Computed values

crystal	system	theory	remark	result
reaction SiCH₃* + H* → CH₄* + Si* on Ni/Si-terminated NiSi(111)	-	rev-vdW-DF2	-	C-Si distance in the transition state (breaking bond) 2.22 Å; C-H distance in the transition state (forming bond) 1.40 Å; magnitude of the transition state's imaginary frequency (rigid slab) 1349 cm-1; net Bader charge on the adsorbate in the transition state 0.04 e; zero-point correction to the forward barrier -0.09 eV
reaction vtms* → Si(CH3)3* + CH2CH* on Cu(111)	vtms: vinyltrimethylsilane, SiC5H12	rev-vdW-DF2	-	C-Si distance in the transition state (breaking bond) 2.49 Å; magnitude of the transition state's imaginary frequency (rigid slab) 93 cm-1; net Bader charge on the adsorbate in the transition state -0.19 e; zero-point correction to the forward barrier -0.02 eV
bond scission step Si(CH$_3$)(OC(CH$_3$)(CHC(CH$_3$)(O)))(a) → SiOC(CH$_3$)(CHC(CH$_3$)(O))(a) + CH$_3$(a) on the Ru(0001) facet	-	rev-vdW-DF2	-	C-Si distance in the transition state (breaking bond) 2.41 Å; magnitude of the transition state's imaginary frequency (rigid slab) 222 cm-1; net Bader charge on the adsorbate in the transition state -0.40 e; zero-point correction to the forward barrier -0.06 eV
reaction SiClCH₃* → CH₃* + SiCl* on Ni-terminated δ-Ni₂Si(100) (axes b < a < c)	-	rev-vdW-DF2	-	C-Si distance in the transition state (breaking bond) 2.56 Å; magnitude of the transition state's imaginary frequency (rigid slab) 104 cm-1; net Bader charge on the adsorbate in the transition state 0.21 e; zero-point correction to the forward barrier -0.05 eV
*SiCl$_2$CH$_2$CHCH$_2$ → *CH$_2$CHCH$_2$ + *SiCl$_2$ on the Si-terminated (111) facet of CoSi$_2$	-	rev-vdW-DF2	-	C-Si distance in the transition state (breaking bond) 2.71 Å; magnitude of the transition state's imaginary frequency (rigid slab) 139 cm-1; net Bader charge on the adsorbate in the transition state -0.43 e; zero-point correction to the forward barrier -0.01 eV
cleavage of silicon from surface-bound SiCHCH$_2$, with CH$_2$CH and Si both staying adsorbed, on θ-CuAl$_2$(001) terminated by aluminum	-	rev-vdW-DF2	the surface itself rearranges	C-Si distance in the transition state (breaking bond) 2.37 Å; magnitude of the transition state's imaginary frequency (rigid slab) 204 cm-1; net Bader charge on the adsorbate in the transition state -2.30 e; zero-point correction to the forward barrier -0.05 eV
*SiBr$_2$CH$_3$ → *CH$_3$ + *SiBr$_2$ on the Si-terminated (10-12) facet of TaSi$_2$	-	rev-vdW-DF2	-	C-Si distance in the transition state (breaking bond) 2.20 Å; magnitude of the transition state's imaginary frequency (rigid slab) 187 cm-1; net Bader charge on the adsorbate in the transition state -0.51 e; zero-point correction to the forward barrier -0.03 eV
SiCH₃* → CH₃* + Si* on Mo(110)	-	rev-vdW-DF2	-	C-Si distance in the transition state (breaking bond) 2.20 Å; magnitude of the transition state's imaginary frequency (rigid slab) 206 cm-1; net Bader charge on the adsorbate in the transition state -0.47 e; zero-point correction to the forward barrier -0.08 eV
elementary step SiH$_2$CH$_3$* → CH$_3$* + SiH$_2$* on Si-terminated PtSi(011) (b < a < c setting)	-	rev-vdW-DF2	-	C-Si distance in the transition state (breaking bond) 2.08 Å; magnitude of the transition state's imaginary frequency (rigid slab) 165 cm-1; net Bader charge on the adsorbate in the transition state 0.20 e; zero-point correction to the forward barrier -0.04 eV